First-principles data

PBEsol run on hexagonal Mo2Ir3Co3 (P-6m2), copper substitutional on cobalt (Cu_Co), 1 in 9 finished: mean density of states in a window of roughly ±0.4 eV centred on EF = 0.807 states/eV per atom, degree of spin polarisation around EF = 0.97 %, total spin magnetic moment of the cell = 3.885 μ_B, largest local spin magnetic moment μ_spin = 0.610 μ_B
HSE06 run on rhombohedral Mg2Zn3Se4Te (R3m), (11-20) slab, 4.1 Å film finished: surface energy σ = 0.2 J/m^2
PBEsol run on tetragonal Ti2Rh (I4/mmm), tantalum substitutional on titanium (Ta_Ti), 1 in 18 finished: mean density of states in a window of roughly ±0.4 eV centred on EF = 0.614 states/eV per atom
SevenNet-l3i5+D3(BJ) (machine-learned potential) run on monoclinic MgY2F8 (C2/m) finished: volume = 13 A^3/atom